Simulation summary

methyl-functionalized amorphous SiO₂ (model of SiOCH) with 2.8 Si-CH₃/nm² and 1.4 OH/nm², reaction AsH3 → AsH2* + H* (with the H going to the surface's O, opening one of the surface's Si-O bonds), lateral cell area: 1.45 nm²
functional: r2SCAN+rVV10
remark: one patch of a glass that a learned potential made; the slab may have a lower form
H–O bond length of the newly formed bond in the product: 0.96 Å
As–Si bond length of the newly formed bond in the product: 2.34 Å